Calculated properties

PBEsol+DMFT run on hexagonal Mn₃Ge in P6₃/mmc, +1.5% [0001] uniaxial strain finished: largest lasting moment of a d shell in the paramagnet = 3.151 μB, largest instantaneous moment of a d shell = 3.413 μB
PBEsol+DMFT run on Ti2Co3Ag2 in R3m finished: largest lasting moment of a d shell in the paramagnet = 1.775 μB, largest instantaneous moment of a d shell = 1.924 μB
PBEsol+DMFT run on YMnPdGe₂ in I4̄m2, with the lattice vectors of YMnNiGe₂ finished: largest lasting moment of a d shell in the paramagnet = 2.789 μB, largest instantaneous moment of a d shell = 3.123 μB
PBEsol+DMFT run on Nb₂Mg in I4/mmm finished: largest lasting moment of a d shell in the paramagnet = 0.177 μB, largest instantaneous moment of a d shell = 1.793 μB, mass enhancement of the quasiparticles = 1.145
PBEsol+DMFT run on FePt₆Ni in P4/mmm, (001) in-plane biaxial strain of -1% finished: largest lasting moment of a d shell in the paramagnet = 2.877 μB, largest instantaneous moment of a d shell = 3.034 μB
PBEsol+DMFT run on NbMoRuCo in F4̄3m, -1.2% [111] uniaxial strain finished: largest lasting moment of a d shell in the paramagnet = 0.688 μB, largest instantaneous moment of a d shell = 1.771 μB, mass enhancement of the quasiparticles = 1.591
PBEsol+DMFT run on LaMnSb₂ in P4/nmm, with the lattice vectors of YMnSb₂ finished: largest lasting moment of a d shell in the paramagnet = 3.320 μB, largest instantaneous moment of a d shell = 3.506 μB
PBEsol+DMFT run on Co2NiCu2 in C2/m finished: largest lasting moment of a d shell in the paramagnet = 1.007 μB, largest instantaneous moment of a d shell = 1.643 μB, mass enhancement of the quasiparticles = 2.628
PBEsol+DMFT run on HgMnSeTe in P3m1, with the lattice vectors of HgZnSeTe finished: largest lasting moment of a d shell in the paramagnet = 4.468 μB, largest instantaneous moment of a d shell = 4.512 μB
PBEsol+DMFT run on CuAsSe4 in C2/c finished: largest lasting moment of a d shell in the paramagnet = 0.011 μB, largest instantaneous moment of a d shell = 0.516 μB, mass enhancement of the quasiparticles = 1.006
PBEsol+DMFT run on Ti₃Co₃NiPtAl₂ in Cm finished: largest lasting moment of a d shell in the paramagnet = 0.585 μB, largest instantaneous moment of a d shell = 1.602 μB, mass enhancement of the quasiparticles = 1.621
PBEsol+DMFT run on Fe4Ir2GaSi in P-4m2 finished: largest lasting moment of a d shell in the paramagnet = 2.593 μB, largest instantaneous moment of a d shell = 2.791 μB
PBEsol+DMFT run on MoS₂ in R3̄m finished: largest lasting moment of a d shell in the paramagnet = 0.097 μB, largest instantaneous moment of a d shell = 1.765 μB, mass enhancement of the quasiparticles = 1.081
PBEsol+DMFT run on NbCo₃NiAg in R3m, external pressure of 6 GPa finished: largest lasting moment of a d shell in the paramagnet = 0.487 μB, largest instantaneous moment of a d shell = 1.762 μB, mass enhancement of the quasiparticles = 1.803
PBEsol+DMFT run on Ru₇Al in Fm3̄m finished: largest lasting moment of a d shell in the paramagnet = 0.149 μB, largest instantaneous moment of a d shell = 1.597 μB, mass enhancement of the quasiparticles = 1.238
PBEsol+DMFT run on Rh₅Pt₄ in I4/mmm finished: largest lasting moment of a d shell in the paramagnet = 0.204 μB, largest instantaneous moment of a d shell = 1.315 μB, mass enhancement of the quasiparticles = 1.182
PBEsol+DMFT run on TiFe₅ in F4̄3m finished: largest lasting moment of a d shell in the paramagnet = 2.488 μB, largest instantaneous moment of a d shell = 2.752 μB
PBEsol+DMFT run on MnFe₃PtNi₃ in Imm2 finished: largest lasting moment of a d shell in the paramagnet = 3.147 μB, largest instantaneous moment of a d shell = 3.415 μB
PBEsol+DMFT run on B19 MoIr in Pmma finished: largest lasting moment of a d shell in the paramagnet = 0.100 μB, largest instantaneous moment of a d shell = 1.763 μB, mass enhancement of the quasiparticles = 1.074
PBEsol+DMFT run on TiPt₃S₃Te₄Se in Cm, (100) in-plane biaxial strain of +0.8% finished: largest lasting moment of a d shell in the paramagnet = 0.036 μB, largest instantaneous moment of a d shell = 1.508 μB, mass enhancement of the quasiparticles = 1.021
PBEsol+DMFT run on TaAlCo₄Mo₂ in P4̄m2 finished: largest lasting moment of a d shell in the paramagnet = 0.310 μB, largest instantaneous moment of a d shell = 1.738 μB, mass enhancement of the quasiparticles = 1.381
PBEsol+DMFT run on Ir2PtNi in Pmm2 finished: largest lasting moment of a d shell in the paramagnet = 0.173 μB, largest instantaneous moment of a d shell = 1.051 μB, mass enhancement of the quasiparticles = 1.223
PBEsol+DMFT run on AuRhO₂ in R3̄m finished: largest lasting moment of a d shell in the paramagnet = 0.000 μB, largest instantaneous moment of a d shell = 1.009 μB
PBEsol+DMFT run on Mn4Ru8SbAs3 in Pm-3m finished: largest lasting moment of a d shell in the paramagnet = 3.577 μB, largest instantaneous moment of a d shell = 3.728 μB